With DFT (r2SCAN), we obtain for Sc2HfZn3 (P4/mmm) a Sc magnetic moment of 0.09 μ_B and a Hf magnetic moment of 0.12 μ_B.
With r2SCAN+U+rVV10, we obtain for KLiCrCl6 (No. 5) a zz component of the K electric-field-gradient tensor in its principal axis system of -1.22 ×10²¹ V/m², an asymmetry parameter η of the K EFG tensor of 0.02, an unsigned quadrupole coupling constant (QCC) of K of 1.78 MHz, a highest pure quadrupole resonance frequency of potassium of 0.888 MHz, a zz component of the Li electric-field-gradient tensor in its principal axis system of -0.024 ×10²¹ V/m² and an asymmetry parameter η of the Li EFG tensor of 0.11.